First-principles data

Crystal	Symmetry	System	Functional	Remark	Isotropic hyperfine coupling constant of ¹⁷⁷Hf [MHz]	¹⁷⁷Hf anisotropic hyperfine parameter b (A∥ = a + 2b) [MHz]
monoclinic HfO<sub>2</sub>	P2<sub>1</sub>/c, No. 14	nearest-neighbor Sn<sub>Hf</sub>–N<sub>O</sub> pair, charge +2, spin 1/2, on the O site with 3 Hf at a mean 2.08 Å, about C1 symmetry, nucleus: Hf with 7 O at 2.03 to 2.25 Å, 3.08 Å from the atom with the most spin	r²SCAN on HSE06 geometries	the isotropic part lacks core polarization	26.6	2.61